{"compound": "Zn2SeTe", "space_group": "P3m1, trigonal", "system": "at 0.5 GPa", "method": "PET-MAD-S 1.6+D3(BJ) (machine-learned potential)", "remark": "without LO-TO splitting", "maximum zone-center phonon frequency (no LO-TO splitting) [cm^-1]": 242}
{"compound": "ScO2", "space_group": "P-1", "system": "+2% uniaxial strain along [001]", "method": "PBEsol", "calculated energy band gap [eV]": 0.0}
{"compound": "SnBr4", "space_group": "I-42m, tetragonal", "method": "M06-SX", "calculated energy band gap [eV]": 4.4}
{"compound": "TaNb4Mo", "space_group": "Cmmm, orthorhombic", "system": "uniaxial [100] strain of -1%", "method": "PBEsol", "V/N [A^3/atom]": 17}
{"compound": "Cs3RbCu2P2", "space_group": "Pm", "method": "vdW-DF2", "formation enthalpy [eV/atom]": -0.5}
{"compound": "Ca2Ga3Al", "space_group": "Cm, monoclinic", "method": "r2SCAN", "remark": "without LO-TO splitting", "maximum zone-center phonon frequency (no LO-TO splitting) [cm^-1]": 291}
{"compound": "Pd4Ni", "space_group": "Fmmm", "method": "PBEsol", "unit cell dimension a [Å]": 3.838, "b lattice parameter [Å]": 3.839, "length of lattice vector c [Å]": 18.73, "ρ [g/cm^3]": 11.66, "⟨dNN⟩ [Å]": 2.624, "avg. distance from Ni to its 12 NNs [Å]": 2.614}
{"compound": "Zr2CuPdAl2", "space_group": "C2/m, monoclinic", "method": "r2SCAN", "degree of spin polarisation around EF [%]": 8.40}